Calculations on the hexagonal Hf3As2S3 (10-10) surface (space group P-62m) (12.4 Å slab) with DFT (PBE) (remark: doubtful) yield a density of states within about 0.2 eV of the Fermi level of 0.120 states/eV per atom.

Calculations on the tetragonal NbSiAs (100) surface (space group P4/nmm) (8.7 Å slab) with DFT (PBEsol) yield a density of states within about 0.2 eV of the Fermi level of 0.496 states/eV per atom.

Calculations on monoclinic HfTaTe4 (space group P2/m) with r²SCAN+rVV10 yield a density of states within about 0.2 eV of the Fermi level of 0.454 states/eV per atom.

With PBE+D3(BJ), we obtain for monoclinic AgInSn (space group Cm) a density of states within about 0.2 eV of the Fermi level of 0.430 states/eV per atom.

Calculations on the (100) surface of VIr3 (space group I4/mmm) (5.7 Å film) with DFT (PBEsol) yield a density of states within about 0.2 eV of the Fermi level of 1.329 states/eV per atom.

With DFT (PBEsol), we obtain for hexagonal MoAs (space group P6_3/mmc) a density of states within about 0.2 eV of the Fermi level of 0.479 states/eV per atom.

With PBE+D3(BJ), we obtain for a free-standing 2D crystal of monoclinic Zr2SSe2Te (space group Pm) (2-layer) (remark: doubtful) a density of states within about 0.2 eV of the Fermi level of 0.131 states/eV per atom.

With r2SCAN meta-GGA, we obtain for monoclinic Ir2B3 (space group C2/m) a density of states within about 0.2 eV of the Fermi level of 0.300 states/eV per atom.

Calculations on the trigonal Nb2CoCuSn2 (11-20) surface (space group P3m1) (6.5 Å slab) with DFT (PBEsol) yield a density of states within about 0.2 eV of the Fermi level of 0.795 states/eV per atom.

Calculations on Na2HgSn (space group F-43m) with DFT (PBEsol) yield a density of states within about 0.2 eV of the Fermi level of 0.156 states/eV per atom and a mean Fermi velocity of 8.092 10⁵ m/s.

With DFT-LDA, we obtain for the rocksalt ZrN (001) surface (11.4 Å slab) a density of states within about 0.2 eV of the Fermi level of 0.354 states/eV per atom.

Calculations on a slab cut parallel to the (10-10) plane of PdTe2 (roughly 11 Å in thickness, outermost Te sites occupied by S) with PW91 yield a density of states within about 0.2 eV of the Fermi level of 0.420 states/eV per atom.